## Os2Al3 (I4/mmm), unsupported (110) film with a thickness of 1.1 nm, made, number of atomic layers N = 5
DFT-r2SCAN results
remark: not checked against measurements
energy per atom relative to the bulk crystal at 0 K: 0.366 eV/atom
excess energy per unit nominal surface area at 0 K: 2.36 J m-2

## TiN (Fm-3m), suspended 1.6 nm diameter [100]-oriented nanowire, 90 atoms/cell, cell formula Ti45N45
PBEsol on rescaled r²SCAN geometries results
remark: not checked against measurements
energy per atom relative to the bulk crystal at 0 K: 0.290 eV/atom
excess energy per unit nominal surface area at 0 K: 1.99 J m-2

## Ta (Im-3m), suspended 1.97 nm diameter [111]-oriented nanowire, 48 atoms in one repeat length
RPBE on rescaled r²SCAN geometries results
remark: not checked against measurements
energy per atom relative to the bulk crystal at 0 K: 0.546 eV/atom
excess energy per unit nominal surface area at 0 K: 2.33 J m-2

## Cu3Al (Pmmn), suspended 0.98 nm diameter [001]-oriented nanowire, stoichiometry Al7Cu21, 28 atoms per cell along the wire, b longer than a
RPBE on rescaled r²SCAN geometries results
remark: not checked against measurements
energy per atom relative to the bulk crystal at 0 K: 0.449 eV/atom
excess energy per unit nominal surface area at 0 K: 1.40 J m-2